Calculated properties

gaseous AlH2(NMe3), name: dihydrido(trimethylamine)aluminium | binary-encounter-Bethe (BEB) theory on Hartree-Fock orbitals with an ωB97M-V threshold (remark: this method missed its lab check) | peak value of the total electron ionisation cross-section Q_ion: 14.6 Å²
gaseous SnCl3(OEt), name: trichloro(ethoxo)tin | binary-encounter-Bethe (BEB) theory on Hartree-Fock orbitals with an ωB97M-V threshold (remark: this method missed its lab check) | peak value of the total electron ionisation cross-section Q_ion: 18.2 Å²
gaseous InBr3(PMe3), name: tribromo(trimethylphosphine)indium | binary-encounter-Bethe (BEB) theory on Hartree-Fock orbitals with an ωB97M-V threshold (remark: this method missed its lab check) | peak value of the total electron ionisation cross-section Q_ion: 26.7 Å²
gaseous MoH2F, name: fluorodihydridomolybdenum | binary-encounter-Bethe (BEB) theory on G0W0 levels//ωB97X-D3(BJ) (remark: not checked against measurements) | peak value of the total electron ionisation cross-section Q_ion: 7.65 Å² | electron energy at which the ionization cross section peaks: 78 eV
gaseous TeH, name: tellurium monohydride | binary-encounter-Bethe (BEB) theory on Hartree-Fock orbitals with an ωB97M-V threshold (remark: this method missed its lab check) | peak value of the total electron ionisation cross-section Q_ion: 5.90 Å²
gaseous SiMe3(dmae), name: (2-dimethylaminoethoxy)trimethylsilane | binary-encounter-Bethe (BEB) theory on G0W0 levels//ωB97X-D3(BJ) (remark: this method missed its lab check) | peak value of the total electron ionisation cross-section Q_ion: 28.9 Å²
gaseous ScCl2(OSiMe3), name: dichloro(trimethylsiloxo)scandium | binary-encounter-Bethe (BEB) theory on G0W0 levels//ωB97X-D3(BJ) (remark: not checked against measurements) | peak value of the total electron ionisation cross-section Q_ion: 24.6 Å² | electron energy at which the ionization cross section peaks: 72 eV
gaseous GaMe(SiMe3), name: methyl(trimethylsilyl)gallium | binary-encounter-Bethe (BEB) theory on Hartree-Fock orbitals with an ωB97M-V threshold (remark: this method missed its lab check) | peak value of the total electron ionisation cross-section Q_ion: 18.8 Å²
gaseous SnH2(PH3), name: dihydrido(phosphine)tin | binary-encounter-Bethe (BEB) theory on G0W0 levels//ωB97X-D3(BJ) (remark: this method missed its lab check) | peak value of the total electron ionisation cross-section Q_ion: 11.3 Å²
gaseous AlMe2(CH2SiMe3), name: dimethyl(trimethylsilylmethyl)aluminium | binary-encounter-Bethe (BEB) theory on G0W0 levels//ωB97X-D3(BJ) (remark: this method missed its lab check) | peak value of the total electron ionisation cross-section Q_ion: 26.3 Å²
gaseous PbMe4, name: tetramethyllead | binary-encounter-Bethe (BEB) theory on Hartree-Fock orbitals with an ωB97M-V threshold (remark: this method missed its lab check; too low, as an outer core shell is left out) | peak value of the total electron ionisation cross-section Q_ion: 17.1 Å²